tetragonal Tl₂TaSI₅ (space group I4mm, No. 107) by DFT-PBEsol -> highest zone-centre vibration of the computed cell 471.1 cm⁻¹
CdHgSe2 (space group Cm) by DFT (LDA) -> highest zone-centre vibration of the computed cell 202.4 cm⁻¹
monoclinic ordered Al₀.₅In₀.₅SiS₃ (space group Cm, No. 8) by DFT (LDA) -> highest zone-centre vibration of the computed cell 585.2 cm⁻¹
rhombohedral Rb₂K₂BeAsP (space group R3m, No. 160) by hybrid DFT (HSE06) -> highest zone-centre vibration of the computed cell 834.0 cm⁻¹, energy of mixing from Rb2K2BeAs2 and Rb2K2BeP2 in the R-3m structure 0.425 meV/atom
monoclinic ordered Zr₀.₅Ti₀.₅SnSSe₃ (space group Cm, No. 8) by rVV10 -> highest zone-centre vibration of the computed cell 291.2 cm⁻¹
tetragonal ordered Ta₀.₅Nb₀.₅NiGa (space group P4̄m2, No. 115) by DFT (r2SCAN) -> highest zone-centre vibration of the computed cell 281.8 cm⁻¹, energy of mixing from TaNiGa and NbNiGa in the F-43m structure -0.225 meV/atom
monoclinic ordered Zn₀.₅Cd₀.₅N₂F₂ (space group C2/m, No. 12) by r2SCAN+D3(BJ) (remark: doubtful: the result may have an error that comes from the set-up or the analysis) -> highest zone-centre vibration of the computed cell 2417 cm⁻¹
AgAuGa2Te4 (space group P1) by DFT-PBEsol (remark: doubtful: differences from other cells or methods may come from unequal k-meshes, smearings or other settings) -> highest zone-centre vibration of the computed cell 224.4 cm⁻¹